First-principles data

We ran r2SCAN+rVV10 on a free-standing (011) film of 8 cation layers cut from polar orthorhombic (Pca21) Hf0.5Zr0.5O2 (polar axis c, Hf and Zr in alternate planes, at -1.5% biaxial strain, bare, faces named by its polarization as cut) (remark: not checked against measurements; the film left that phase as it relaxed, and what it became depends on the search) and found that its effective coordination number (ECN) in cation layer 7, counting from the positively polarised face is 6.6 and its effective coordination number (ECN) in cation layer 8, counting from the positively polarised face is 5.7.